## heavily sulfur-doped BP (F-43m, 1.3×10²¹ dopant atoms/cm³ on 3.12% of the phosphorus sites), periodic dopants in the neutral charge state, lattice vectors of the r2SCAN-relaxed undoped host
r2SCAN results
remark: the same calculation in HSE06 missed its lab check
Δm*_opt/m*_opt due to SOC (rigid-band undoped host, same electron count): 0.0 %

## 2L WSi2N4 (parallel, AbBcBbA BcCaCcB), at 1 GPa vertical pressure, sites listed from the bottom up, capitals for anions
LDA results
remark: not checked against measurements
valence band edge referenced to the upper vacuum level: -5.124 eV
CBM vs. vacuum (top surface): -3.271 eV

## monoclinic hafnium oxide, vacancy-strontium pair (V(O)–Sr(Hf)), at the O site with 3 Hf neighbors (average distance 2.08 Å), spin moment 0 μB in the 0 charge state and 1 μB in the -1 charge state
HISS + one-dimensional multiphonon theory with HSE06 coupling results
remark: from an extrapolated curve; such values missed their lab check badly, and real capture can be far faster
direct multiphonon electron capture cross-section at 300 K, charge state 0: 1.2e-14 cm²

## hydroxylated anatase TiO2(001) (4.7 terminal OH nm⁻²), reaction O-H* + AlMe2(OiPr) → O-AlMe(OiPr)* + CH4 (first ligand exchange), 1.28 nm² simulation cell
transition-state theory on rev-vdW-DF2//r2SCAN+rVV10 results
remark: r2SCAN+rVV10 missed its lab check on barriers; a barrierless path may exist
log10(k/s⁻¹) from the adsorbed state at 100 °C: 4.1
log10(k/s⁻¹) from the adsorbed state at 200 °C: 5.9
log10(k/s⁻¹) from the adsorbed state at 300 °C: 7.1
log10(k/s⁻¹) from the adsorbed state at 400 °C: 7.9

## gaseous PH(NEtMe)2, name: bis(ethylmethylamino)phosphine
PBE0-D3(BJ)//ωB97X-D3(BJ) results
remark: not checked against measurements
ionization energy without geometry relaxation: 7.64 eV
IE_ad: 7.02 eV

## zinc-blende GaAs (F-43m), interstitial Pt, charge +1, spin 1/2, about C1 symmetry, nucleus: Ga with 4 As at 2.41 to 2.75 Å and 1 Pt at 2.49 Å, 2.75 Å from the atom with the most spin
HSE06 results
local spin population from Voronoi analysis: 0.004 electrons
Ns↑ − Ns↓ in the atom's PAW sphere: -0.003 electrons
net p-electron spin within the atom's projector augmented-wave sphere: -0.010 electrons
d-orbital spin population in the atom's PAW sphere: 0.010 electrons

## orthorhombic disilicon dinitride oxide (Cmc21), manganese substitutional on silicon (Mn(Si)), q = -1, S = 2, approximate C1 symmetry
r2SCAN on HSE06 geometries results
total spin-up minus spin-down population of the Mn atoms: 3.61 electrons
total spin-up minus spin-down population of the N atoms: 0.19 electrons
total spin-up minus spin-down population of the O atoms: 0.11 electrons
total spin-up minus spin-down population of the Si atoms: 0.09 electrons

## α-cristobalite SiO2(101) with 4.9 NH2 per nm², etch step (*O)3Si(NH2) + HF(g) + H2O(g) → (*O)2SiF(NH2) + *OH + H2O(g) (HF breaking the Si-O back bond, with H2O as the proton's relay), 1.63 nm² cell
HSE06-D3(BJ)//r2SCAN+rVV10 with a CCSD(T) cluster correction results
remark: r2SCAN+rVV10 missed its lab check on barriers; a lower path may exist; the surface is metastable, as it has a lower form
activation energy from the adsorbed state: 1.67 eV
TS energy relative to isolated reactants: 0.52 eV
reverse barrier from the adsorbed products: 0.57 eV

## orthorhombic molybdenum mononitride (Pnma), boron interstitial (B(i)), lowest-energy site, α-rhombohedral B reference
r2SCAN+rVV10 on rescaled r2SCAN geometries results
remark: not checked against measurements; the defect's cell may have distorted, which slightly raises its energy
heat of solution without zero-point correction: 3.49 eV

## Al0.75Sc0.25N in the NaCl (B1) structure containing 8.33% zinc and 8.33% titanium on the metal sites, zero stress, one Al28Sc12Ti4Zn4N48 special quasirandom structure (SQS)
LDA results
remark: not checked against measurements
cell length a: 4.171 Å

## a free-standing (101) film of 6 cation layers cut from anatase (I41/amd) TiO2, 2×1 cell, bare, doped with 2 La for Ti and 1 O vacancy per 39 Å² cell, dopants in the middle layers
r2SCAN on r2SCAN+rVV10 geometries results
remark: not checked against measurements
solution energy (taking up hexagonal La2O3 and giving off rutile TiO2): 0.443 eV per La
unsigned change in vacuum-level step relative to the undoped film: 0.58 eV

## m-zirconia, vanadium substitutional on zirconium, μ_tot(q = +1) = 0 μB, μ_tot(q = 0) = 1 μB
r2SCAN results
remark: such values missed their lab check
spectral width of the emission at T = 0 K (e⁻ capture, initial q = +1): 0.51 eV

## amorphous In-Ga mixed oxide with a molar In-to-Ga ratio of 2:1, O atom (neighbours Ga at 2.00 Å (which has 5 O), In at 2.03 Å (5 O), In at 2.22 Å (6 O); 2.71 Å from the defect) at an O vacancy (charge 0; the missing O was bonded to 2 In and 1 Ga; nearest metals In at 1.7 Å, Ga at 1.9 Å, In at 2.4 Å, In at 3.4 Å and In at 3.4 Å), broadening = 1 eV, energy calibrated to expt. ZnO peak
r2SCAN with half a core hole results
remark: not checked against measurements; a learned potential made the glass; it may ionize in a larger cell
σ_peak (O K-edge absorption, 1st of 3 peaks): 0.83 Mb
absolute height of the 2nd of 3 peaks in the oxygen K-edge absorption spectrum: 1.04 Mb
oxygen K-edge X-ray absorption cross section at peak 3 of 3: 0.33 Mb

## Ti2AlC (P63/mmc), In on Ti's site
RPBE on r2SCAN geometries results
remark: not checked against measurements
dissolution energy of In with elemental bulk In and Ti as reference states: 3.39 eV

## amorphous In-Zn mixed oxide with a molar In-to-Zn ratio of 1:2, O atom (bonded to 1 In and 3 Zn at 1.96 to 2.20 Å), defect-free quenched configuration #6
r2SCAN results
remark: such values missed their lab check; a learned potential made the glass
¹⁷O NMR quadrupolar coupling parameter C_Q: -2.21 MHz
η (EFG): 0.70

## amorphous GeO2, one H2 molecule
r2SCAN+rVV10 results
remark: not checked against measurements; a learned potential made the glass
solution energy E_sol at the lowest-energy site (gas-phase reference, negative = bound, median over 5 simulation cells): -0.15 eV
energy of solution from the free gas into the most stable site, zero-point energy included (negative if bound, median of 5 simulation cells): -0.07 eV

## short-circuited CoSi2(001)/Hf0.5Zr0.5O2(001)/CoSi2(001) capacitor with a ferroelectric Pca2_1 film and Si-terminated electrodes, 8 cation planes thick, ordered alloy, fluorite-type CoSi2 strained to fit the film, abrupt single-domain model, polarization counted from cubic fluorite, with 1/2 O removed and 1/2 F added for each outermost cation at its top interface
r2SCAN+rVV10 results
remark: not checked against measurements; the electrode is strained by up to 5.1%
ΔΦBn (mean of top and bottom interfaces, up minus down polarization): 0.40 eV
energy difference between polarization states (up minus down): -0.19 J m-2
top-electrode voltage that equalises the energies of the two polarisation states (to first order): 0.16 V

## amorphous oxide with a metal composition of In:Ga:Zn = 1:1:4, O atom (bonded to 1 In and 3 Zn; 2.81 Å from the defect) at interstitial H (charge +1; as a hydroxyl; nearest metals Zn at 2.4 Å, Zn at 2.4 Å, Zn at 2.4 Å, Zn at 2.6 Å and In at 2.7 Å)
HSE06 on r2SCAN geometries results
remark: such values missed their lab check; a learned potential made the glass; includes a lasting rearrangement of the glass
¹⁷O NMR quadrupolar coupling parameter C_Q: 3.38 MHz

## cubic platinum dialuminide (Fm-3m), vacancy-mediated hafnium diffusion, occupying the Al lattice site, associated with a missing Al atom
r2SCAN results
remark: not checked against measurements; activation energies built on it missed their lab check
activation energy for migration in three dimensions: 1.07 eV
E_saddle,max (solute hops) − E_min (solute–vacancy pair): 0.86 eV

## beta-Ga2O3 (C2/m), Fe on Ga's site next to Li on Ga's site, charge +1, spin 3, on the Ga site with 4 O at a mean 1.84 Å and the Ga site with 6 O at a mean 2.00 Å, about C1 symmetry, nucleus: Ga with 4 O at 1.82 to 1.90 Å, 5.42 Å from the atom with the most spin
HSE06 results
remark: the isotropic part lacks core polarization
smallest-magnitude principal value of the ⁶⁹Ga hyperfine tensor: -13.0 MHz
middle principal value of A(⁶⁹Ga) by magnitude: -13.5 MHz
gallium-69 hyperfine parameter along the principal axis of strongest coupling: -13.7 MHz

## amorphous Si3N4 slab bearing 4.3 NH2 and 4.3 NH per square nanometer of surface, band of the antisymmetric N-H stretch of NH2 bonded to Si (the lower in wavenumber of 2 such; one mode per cell) at the reacting site before the step N-H* + Hf(NMe2)4 → N-Hf(NMe2)3* + HNMe2, slab model with a cell area of 1.2 nm²
PBEsol results
remark: not checked against measurements; one small patch, and a learned potential made the glass
integrated IR absorption intensity per cell, polarised along the surface normal: 2.8 km/mol

## initially bare rutile SnO2(110), after replacing 7.0 O per nm² by S, in-plane supercell area: 1.29 nm2
RPBE//r2SCAN+rVV10 results
remark: sensitive to the slab's thickness
change in the vacuum level from the unmodified surface, with potentials aligned deep in the slab: -0.43 eV

## amorphous InGaZnO4 quenched at 3 K/ps, In atom (bonded to 5 O; 3.74 Å from the defect) at an O vacancy holding one H (charge +1; as H on metal; the missing O was bonded to 1 In, 1 Ga and 1 Zn; nearest metals Zn at 1.8 Å, In at 2.0 Å, Ga at 2.5 Å, Ga at 3.3 Å and In at 3.7 Å)
r2SCAN results
remark: such values missed their lab check, which had only other elements; a learned potential made the glass
¹¹⁵In NQCC (C_Q): 113 MHz
η (EFG): 0.62

## transition structure for formation of RhCl(CO)2 and Si(CH2CHCH2)(CH3)3 via gas-phase ligand exchange of Rh(CH2CHCH2)(CO)2 with SiCl(CH3)3, step 2 of 2 on the singlet surface
ωB97X-D3(BJ) results
imaginary frequency magnitude: 155 1/cm
rhodium–silicon interatomic distance for the additional bond joining the reactants: 2.62 Å
Mayer bond index of the additional Rh–Si bond joining the two reactants: 0.36
q_Hirshfeld (first reactant fragment): 0.28 e